DFT results

Zr2PdNi3Al2 in P3m1 / HSE06 / E_form: -0.7 eV atom⁻¹
CdHgC₄N₄S₄ in I-4, No. 82 / r²SCAN / E_form: 0.1 eV atom⁻¹